crystal; case; method; remark; result
gas-phase reaction Pb(OMe)2 → Pb(OMe) + OMe; -; PBE0-D3(BJ); not checked against measurements; "bond dissociation enthalpy at 298 K 254.2 kJ/mol; reaction entropy at 298 K and 1 bar 157 J/(mol K)"
gas-phase reaction Hf(nBu)(NMe2)3 → Hf(NMe2)3 + nBu; -; PBE0-D3(BJ); not checked against measurements; "bond dissociation enthalpy at 298 K 302.9 kJ/mol; reaction entropy at 298 K and 1 bar 199 J/(mol K)"
the gas-phase reaction AsH2(NH2) → AsH2 + NH2; -; ωB97M(2)//PBE0-D3(BJ); not checked against measurements; bond dissociation enthalpy at 298 K 275.1 kJ/mol
gas-phase reaction Ir(iPr-amd)(chd) → Ir(iPr-amd) + chd; chd: 1,3-cyclohexadiene, iPr-amd: N,N'-diisopropylacetamidinato; CCSD(T)//PBE0-D3(BJ); not checked against measurements; bond dissociation enthalpy at 298 K 420.7 kJ/mol
gas-phase reaction S(OH)2 → S(OH) + OH; -; PBE0-D3(BJ); not checked against measurements; "bond dissociation enthalpy at 298 K 303.2 kJ/mol; reaction entropy at 298 K and 1 bar 155 J/(mol K)"
gas-phase reaction CaMe2 → CaMe + Me; -; r2SCAN-D4//PBE0-D3(BJ); not checked against measurements; bond dissociation enthalpy at 298 K 191.7 kJ/mol
gas-phase reaction Ti(OH)4 → Ti(OH)3 + OH; -; r2SCAN-D4//PBE0-D3(BJ); not checked against measurements; bond dissociation enthalpy at 298 K 453.9 kJ/mol
gas-phase reaction AlBr3(NMe3) → AlBr3 + NMe3; -; PBE0-D3(BJ); this method missed its lab check; "bond dissociation enthalpy at 298 K 175.5 kJ/mol; reaction entropy at 298 K and 1 bar 177 J/(mol K)"
the gas-phase reaction CoCp(CO)(CNMe) → CoCp(CNMe) + CO; CNMe: methyl isocyanide; ωB97M-V//PBE0-D3(BJ); "this method missed its lab check; unsure, as CCSD(T) disagrees"; "bond dissociation enthalpy at 298 K 105.8 kJ/mol; Gibbs energy of reaction at 298 K and 1 bar 58 kJ/mol; Gibbs energy of reaction at 500 K and 1 bar 25 kJ/mol; Gibbs energy of reaction at 700 K and 1 bar -8 kJ/mol"
gas-phase reaction TiCp2Et2 → TiCp2Et + Et; -; ωB97M-V//PBE0-D3(BJ); unsure, as CCSD(T) disagrees; "bond dissociation enthalpy at 298 K 148.5 kJ/mol; Gibbs energy of reaction at 298 K and 1 bar 83 kJ/mol; Gibbs energy of reaction at 500 K and 1 bar 39 kJ/mol; Gibbs energy of reaction at 700 K and 1 bar -3 kJ/mol"
gas-phase reaction Zr(OH)4 → Zr(OH)3 + OH; -; ωB97M-V//PBE0-D3(BJ); not checked against measurements; "bond dissociation enthalpy at 298 K 519.2 kJ/mol; Gibbs energy of reaction at 298 K and 1 bar 482 kJ/mol; Gibbs energy of reaction at 500 K and 1 bar 457 kJ/mol; Gibbs energy of reaction at 700 K and 1 bar 433 kJ/mol"
gas-phase reaction Ta(CF3)F4 → Ta(CF3)F3 + F; -; ωB97M-V//PBE0-D3(BJ); -; "bond dissociation enthalpy at 298 K 569.7 kJ/mol; Gibbs energy of reaction at 298 K and 1 bar 525 kJ/mol; Gibbs energy of reaction at 500 K and 1 bar 495 kJ/mol; Gibbs energy of reaction at 700 K and 1 bar 465 kJ/mol"
gas-phase reaction Zr(NHMe)4 → Zr(NHMe)3 + NHMe; -; r2SCAN-D4//PBE0-D3(BJ); not checked against measurements; bond dissociation enthalpy at 298 K 355.1 kJ/mol
gas-phase reaction AgCl(C2Me2) → AgCl + butyne; C2Me2: 2-butyne, butyne: 2-butyne; PBE0-D3(BJ); not checked against measurements; "bond dissociation enthalpy at 298 K 117.4 kJ/mol; reaction entropy at 298 K and 1 bar 137 J/(mol K)"
gas-phase reaction Ir(thd)(cod) → Ir(thd) + cod; cod: 1,5-cyclooctadiene, thd: 2,2,6,6-tetramethyl-3,5-heptanedionato; PBE0-D3(BJ); not checked against measurements; "bond dissociation enthalpy at 298 K 493.9 kJ/mol; reaction entropy at 298 K and 1 bar 217 J/(mol K)"
gas-phase reaction TiCl4(CO) → TiCl4 + CO; -; ωB97M(2)//PBE0-D3(BJ); not checked against measurements; bond dissociation enthalpy at 298 K -1.5 kJ/mol
gas-phase reaction SnH3F → SnH3 + F; -; ωB97M-V//PBE0-D3(BJ); -; "bond dissociation enthalpy at 298 K 489.4 kJ/mol; Gibbs energy of reaction at 298 K and 1 bar 449 kJ/mol; Gibbs energy of reaction at 500 K and 1 bar 422 kJ/mol; Gibbs energy of reaction at 700 K and 1 bar 395 kJ/mol"
the gas-phase reaction MoCl5(NEt2) → MoCl5 + NEt2; -; ωB97M-V//PBE0-D3(BJ); "not checked against measurements; unsure, as CCSD(T) disagrees; spin-contaminated"; "bond dissociation enthalpy at 298 K 106.0 kJ/mol; Gibbs energy of reaction at 298 K and 1 bar 47 kJ/mol; Gibbs energy of reaction at 500 K and 1 bar 7 kJ/mol; Gibbs energy of reaction at 700 K and 1 bar -32 kJ/mol"
gas-phase reaction GeMe3(NCO) → GeMe3 + NCO; -; CCSD(T)//PBE0-D3(BJ); not checked against measurements; bond dissociation enthalpy at 298 K 443.9 kJ/mol
gas-phase reaction SnH3(OMe) → SnH3 + OMe; -; ωB97M(2)//PBE0-D3(BJ); not checked against measurements; bond dissociation enthalpy at 298 K 324.8 kJ/mol
gas-phase reaction GaMe2Et → GaMeEt + Me; -; CCSD(T)//PBE0-D3(BJ); not checked against measurements; bond dissociation enthalpy at 298 K 318.0 kJ/mol
gas-phase reaction Sn(tfac)2 → Sn(tfac) + tfac; tfac: trifluoroacetylacetonato; ωB97M-V//PBE0-D3(BJ); not checked against measurements; "bond dissociation enthalpy at 298 K 372.1 kJ/mol; Gibbs energy of reaction at 298 K and 1 bar 304 kJ/mol; Gibbs energy of reaction at 500 K and 1 bar 257 kJ/mol; Gibbs energy of reaction at 700 K and 1 bar 209 kJ/mol"
gas-phase reaction InH2(NEtMe) → InH2 + NEtMe; -; ωB97M(2)//PBE0-D3(BJ); not checked against measurements; bond dissociation enthalpy at 298 K 274.4 kJ/mol
gas-phase reaction SeCl(hmds) → SeCl + hmds; hmds: bis(trimethylsilyl)amido; CCSD(T)//PBE0-D3(BJ); not checked against measurements; bond dissociation enthalpy at 298 K 284.2 kJ/mol
gas-phase reaction TeHCl → TeCl + H; -; r2SCAN-D4//PBE0-D3(BJ); spin-orbit coupling is treated only roughly; bond dissociation enthalpy at 298 K 248.2 kJ/mol
the gas-phase reaction TeMe(CF3) → TeMe + CF3; -; ωB97M-V//PBE0-D3(BJ); spin-orbit coupling is treated only roughly; "bond dissociation enthalpy at 298 K 220.0 kJ/mol; Gibbs energy of reaction at 298 K and 1 bar 172 kJ/mol; Gibbs energy of reaction at 500 K and 1 bar 139 kJ/mol; Gibbs energy of reaction at 700 K and 1 bar 106 kJ/mol"
gas-phase reaction LaCl2(NCO) → LaCl2 + NCO; -; r2SCAN-D4//PBE0-D3(BJ); not checked against measurements; bond dissociation enthalpy at 298 K 497.3 kJ/mol
gas-phase reaction AlH2(NMe2) → AlH2 + NMe2; -; CCSD(T)//PBE0-D3(BJ); not checked against measurements; bond dissociation enthalpy at 298 K 403.7 kJ/mol
gas-phase reaction HfF4(OH2) → HfF4 + H2O; -; PBE0-D3(BJ); not checked against measurements; "bond dissociation enthalpy at 298 K 67.1 kJ/mol; reaction entropy at 298 K and 1 bar 118 J/(mol K)"
gas-phase reaction TaCl5(AsH3) → TaCl5 + AsH3; -; ωB97M(2)//PBE0-D3(BJ); not checked against measurements; bond dissociation enthalpy at 298 K 51.9 kJ/mol
gas-phase reaction Cr(nacnac)3 → Cr(nacnac)2 + nacnac; nacnac: N,N'-dimethyl-2,4-pentanediiminato; ωB97M-V//PBE0-D3(BJ); not checked against measurements; "bond dissociation enthalpy at 298 K 296.6 kJ/mol; Gibbs energy of reaction at 298 K and 1 bar 220 kJ/mol; Gibbs energy of reaction at 500 K and 1 bar 168 kJ/mol; Gibbs energy of reaction at 700 K and 1 bar 116 kJ/mol"
gas-phase reaction GeCl4(CO) → GeCl4 + CO; -; PBE0-D3(BJ); "not checked against measurements; a ligand is only loosely held"; "bond dissociation enthalpy at 298 K 3.0 kJ/mol; reaction entropy at 298 K and 1 bar 81 J/(mol K)"